Calculated properties

Formula; Case; Functional; Remark; Result
OH-terminated amorphous SiO2 (4.1 OH nm⁻²); "reaction O-H* + MoCl5 → O-MoCl4* + HCl at a full inhibitor layer of 2,2,6,6-tetramethyl-3,5-heptanedione (enol) (bound by Hthd + OH* → C11H19O2* + H2O; 1.4 per nm²), 1.45 nm² of surface per supercell"; optB88-vdW//r²SCAN+rVV10; "not checked against measurements; one patch of a glass that a learned potential made; the reference layer relaxed to a lower form; the slab has a lower form"; "apparent barrier (transition state vs. separated reactants) 0.30 eV; ETS − EIS, with the adsorbed state as initial state (IS) 1.17 eV; change in transition-state energy due to the inhibitor (inhibited − uninhibited, most favorable site on each) 0.92 eV; E(adsorbed products) − E(separated reactants) 0.21 eV; energy of the separated products relative to the separated reactants 0.35 eV"
amorphous-phase ZrSiO4; reaction Si-O + H2O → Si-OH + H-O of one molecule with one Si-O bond, at a 1.64 Å scissile bond chosen as representative, where the attacked silicon has 4 O ligands and the leaving oxygen binds 1 Si and 2 Zr at 113° and 132° to the bond; r²SCAN on r²SCAN+rVV10 geometries; "barely checked against measurements; a learned potential made the glass; other bonds change too; probably about 0.2 eV too low, to judge by coupled cluster on molecules; the search is unsure in glasses with a metal; the highest of 3 saddles; the H passes by way of another atom; a higher saddle may lie on the way"; transition-state energy relative to the gas-phase molecule and pristine glass 1.32 eV
bare TiN(100); "reaction Ru(chd)(CO)3 → Ru(chd)(CO)2* + CO* (Ru(chd)(CO)3 = tricarbonyl(1,3-cyclohexadiene)ruthenium) at a full inhibitor layer of acetic acid (bound by AcOH → C2H3O2* + ½ H2; 5.6 per nm²), less one molecule per cell,, 1.78 nm² cell"; r²SCAN+rVV10; "not checked against measurements; from a constrained structure, not a true saddle"; "apparent barrier (transition state vs. separated reactants) 0.18 eV; ETS − EIS, with the adsorbed state as initial state (IS) 1.43 eV; change in transition-state energy due to the inhibitor (inhibited − uninhibited, most favorable site on each) 1.10 eV"
clean Ru(0001) surface; "reaction MoO2Cl2 → MoO2Cl* + Cl* at a full inhibitor layer of butylphosphonic acid (bound by BuPO3H2 → PC4H10O3* + ½ H2; 5.7 per nm²), less one molecule per cell,, 1.57 nm² of surface per supercell"; optB88-vdW//r²SCAN+rVV10; "not checked against measurements; from a constrained structure, not a true saddle; the reference layer relaxed to a lower form"; "apparent barrier (transition state vs. separated reactants) -1.80 eV; ETS − EIS, with the adsorbed state as initial state (IS) 0.26 eV"
a-Si3N4 with 4.3 NH2/nm² and 4.3 NH/nm²; "reaction N-H* + Hf(NMe2)4 → N-Hf(NMe2)3* + HNMe2 (Hf(NMe2)4 = tetrakis(dimethylamido)hafnium) at a full inhibitor layer of methanesulfonic acid (bound by MeSO3H + NH2* → CH3SO3* + NH3; 3.4 per nm²), 1.16 nm² of surface per supercell"; rev-vdW-DF2//r²SCAN+rVV10; "not checked against measurements; its edge-sharing tetrahedra may be unusually reactive; one patch of a glass that a learned potential made; the slab has a lower form"; "apparent barrier (transition state vs. separated reactants) 1.71 eV; ETS − EIS, with the adsorbed state as initial state (IS) 2.40 eV; change in transition-state energy due to the inhibitor (inhibited − uninhibited, most favorable site on each) 2.34 eV; E(adsorbed products) − E(separated reactants) 1.72 eV; energy of the separated products relative to the separated reactants 0.17 eV"
hydroxylated monoclinic ZrO2(-111), with 4.5 bridging OH per nm²; "reaction O-H* + Ru(EtCp)2 → O-Ru(EtCp)* + EtCpH (Ru(EtCp)2 = bis(ethylcyclopentadienyl)ruthenium) at a full inhibitor layer of butylphosphonic acid (bound by BuPO3H2 + OH* → PC4H10O3* + H2O; 4.5 per nm²), 1.33 nm² cell"; r²SCAN+rVV10; "not checked against measurements; from a constrained structure, not a true saddle; the reference layer relaxed to a lower form"; "apparent barrier (transition state vs. separated reactants) 9.16 eV; ETS − EIS, with the adsorbed state as initial state (IS) 9.97 eV; change in transition-state energy due to the inhibitor (inhibited − uninhibited, most favorable site on each) 8.37 eV"
clean W(110) surface; "reaction Hf(NMe2)4 → Hf(NMe2)3* + NMe2* (Hf(NMe2)4 = tetrakis(dimethylamido)hafnium) at a full inhibitor layer of hexanethiol (bound by HexSH → C6H13S* + ½ H2; 6.1 per nm²), less one molecule per cell,, 1.48 nm² of surface per supercell"; rev-vdW-DF2//r²SCAN+rVV10; "not checked against measurements; from a constrained structure, not a true saddle; the reference layer relaxed to a lower form"; "apparent barrier (transition state vs. separated reactants) 6.71 eV; ETS − EIS, with the adsorbed state as initial state (IS) 7.38 eV; change in transition-state energy due to the inhibitor (inhibited − uninhibited, most favorable site on each) 9.71 eV"
a-MoO3 surface (4.1 OH nm⁻²) representing the native oxide of molybdenum; "reaction O-H* + MoO2Cl2 → O-MoO2Cl* + HCl at a full inhibitor layer of (dimethylamino)trimethylsilane (bound by SiMe3(NMe2) + H* → SiC3H9* + C2H7N; 2.7 per nm²), 1.46 nm² of surface per supercell"; r²SCAN+rVV10; "not checked against measurements; a surface atom is drawn up, over an unknown barrier; from a constrained structure, not a true saddle; one patch of a glass that a learned potential made; the products lie above the transition state"; "apparent barrier (transition state vs. separated reactants) -0.20 eV; change in transition-state energy due to the inhibitor (inhibited − uninhibited, most favorable site on each) -0.22 eV"
Si40O40N18C10H14 model of amorphous SiOCN with 11 at.% hydrogen; reaction Si-C + HF → Si-F + H-C of one molecule with one Si-C bond, attack on Si bonded to 3 O and 1 C, cleaving one 1.98 Å bond to C that carries 2 H and 2 Si, at 101°, 102° and 140° to that bond, site chosen for low product energy; r²SCAN on r²SCAN+rVV10 geometries; "barely checked against measurements; the glass is a bond-switching model; probably about 0.2 eV too low, to judge by coupled cluster on molecules"; "transition-state energy relative to the gas-phase molecule and pristine glass 0.93 eV; reaction barrier measured from the molecule's most stable state beside the bond 1.33 eV"
OH-terminated amorphous InGaZnO4 (6.9 OH nm⁻²); "reaction O-H* + HfCl4 → O-HfCl3* + HCl at a full inhibitor layer of aniline (bound by aniline + OH* → C6H6N* + H2O; 4.3 per nm²), 1.16 nm² of surface per supercell"; rev-vdW-DF2//r²SCAN+rVV10; "not checked against measurements; from a constrained structure, not a true saddle; one patch of a glass that a learned potential made; the slab has a lower form; the top may be a constrained point on the way into the layer"; "apparent barrier (transition state vs. separated reactants) 1.15 eV; ETS − EIS, with the adsorbed state as initial state (IS) 1.59 eV; change in transition-state energy due to the inhibitor (inhibited − uninhibited, most favorable site on each) 2.59 eV"
clean Cu(111) surface; "reaction C6H4N3* + H2O → benzotriazole + OH* at a full inhibitor layer of benzotriazole (bound by benzotriazole → C6H4N3* + ½ H2; 4.7 per nm²), 1.48 nm² of surface per supercell"; RPBE//r²SCAN+rVV10; r2SCAN+rVV10 missed its lab check on layers' densities and losses; "apparent barrier (transition state vs. separated reactants) 0.23 eV; E(adsorbed products) − E(separated reactants) 0.16 eV"
a-C:H (36 at.% H, C96H54); reaction C=C + HF → C(F)-CH of one molecule with one C=C bond, at one 1.35 Å bond picked as typical, with the attacked C bonded to 3 C, and the double bond's other C to 1 H and 2 C at angles of 120° and 124° to the bond; r²SCAN on r²SCAN+rVV10 geometries; "barely checked against measurements; the glass is a bond-switching model; probably about 0.2 eV too low, to judge by coupled cluster on molecules"; "transition-state energy relative to the gas-phase molecule and pristine glass 1.89 eV; reaction barrier measured from the molecule's most stable state beside the bond 2.15 eV"
amorphous HfO2 with 6.7 OH per nm²; "reaction O-H* + Hf(MeCp)2Me2 → O-Hf(MeCp)Me2* + MeCpH (Hf(MeCp)2Me2 = dimethylbis(methylcyclopentadienyl)hafnium) at a full inhibitor layer of butanethiol (bound by BuSH + OH* → C4H9S* + H2O; 3.3 per nm²), less one molecule per cell,, 1.19 nm² cell"; HSE06-D3(BJ)//r²SCAN+rVV10; "not checked against measurements; an unconfirmed saddle; one patch of a glass that a learned potential made"; "apparent barrier (transition state vs. separated reactants) 0.36 eV; ETS − EIS, with the adsorbed state as initial state (IS) 1.35 eV; change in transition-state energy due to the inhibitor (inhibited − uninhibited, most favorable site on each) 0.52 eV"
OH-terminated amorphous Al2O3 (7.2 OH nm⁻²); "reaction O-H* + MoO2Cl2 → O-MoO2Cl* + HCl at a full inhibitor layer of butyl(dimethylamino)dimethylsilane (bound by SiMe2(nBu)(NMe2) + H* → SiC6H15* + C2H7N; 2.7 per nm²), less one molecule per cell,, 1.11 nm² of surface per supercell"; ωB97M-V//r²SCAN+rVV10; "not checked against measurements; one patch of a glass that a learned potential made; the reference layer relaxed to a lower form; the slab has a lower form"; "apparent barrier (transition state vs. separated reactants) -0.16 eV; ETS − EIS, with the adsorbed state as initial state (IS) 0.91 eV; E(adsorbed products) − E(separated reactants) -0.67 eV; energy of the separated products relative to the separated reactants -0.42 eV"
amorphous SiCN:H dielectric whose H atomic fraction is 39% (represented by Si36N22C28H54); reaction Si-H + H2O → Si-OH + H2 of one molecule with one Si-H bond, r(Si–H) = 1.5 Å, one bond selected for low ETS, attacked Si CN = 1 (H) + 1 (N) + 2 (C), leaving H CN = 1 (Si); PBE0-D3(BJ) on r²SCAN+rVV10 geometries; "barely checked against measurements; the glass is a bond-switching model; probably about 0.2 eV too low, to judge by coupled cluster on molecules"; "transition-state energy relative to the gas-phase molecule and pristine glass 1.29 eV; reaction barrier measured from the molecule's most stable state beside the bond 1.74 eV"
OH-terminated amorphous Ta2O5 (4.7 OH nm⁻²); "reaction Ru(tmm)(CO)3 → Ru(tmm)(CO)2* + CO (Ru(tmm)(CO)3 = tricarbonyl(trimethylenemethane)ruthenium) at a full inhibitor layer of (dimethylamino)trimethylsilane (bound by SiMe3(NMe2) + H* → SiC3H9* + C2H7N; 3.9 per nm²), less one molecule per cell,, 1.27 nm² of surface per supercell"; ωB97M-V//r²SCAN+rVV10; "not checked against measurements; one patch of a glass that a learned potential made; the slab has a lower form"; "apparent barrier (transition state vs. separated reactants) 1.35 eV; ETS − EIS, with the adsorbed state as initial state (IS) 1.87 eV; change in transition-state energy due to the inhibitor (inhibited − uninhibited, most favorable site on each) 0.71 eV; E(adsorbed products) − E(separated reactants) 0.99 eV; energy of the separated products relative to the separated reactants 1.00 eV"
amorphous TiO2 with 4.1 OH per nm²; "reaction O-[C3H9Si]* + MoCl5 → O-MoCl4* + [C3H9Si]Cl at a full inhibitor layer of (dimethylamino)trimethylsilane (bound by SiMe3(NMe2) + H* → SiC3H9* + C2H7N; 3.4 per nm²), 1.46 nm² cell"; rev-vdW-DF2//r²SCAN+rVV10; "not checked against measurements; a surface atom is drawn up, over an unknown barrier; an unconfirmed saddle; one patch of a glass that a learned potential made; other bonds change too"; "apparent barrier (transition state vs. separated reactants) 0.43 eV; ETS − EIS, with the adsorbed state as initial state (IS) 0.93 eV"
fluorinated wz-ZnO(10-10), 11.9 F nm⁻²; ligand transfer F* + TiCl4 → Cl* + TiFCl3, which hands Cl to a top Zn atom (originally bonded to 4 F and 1 O), periodic surface cell, 1.34 nm² in area; RPBE//r²SCAN+rVV10; "r2SCAN+rVV10 missed its lab check on barriers; a higher saddle may lie on the way; a lower path may exist; the barrier may be largely the molecule's release from another site; the saddle covers only part of the step; the surface is metastable, as it has a lower form"; "energy of the transition state relative to the isolated reactants 0.95 eV; reverse activation energy from an intermediate 0.66 eV"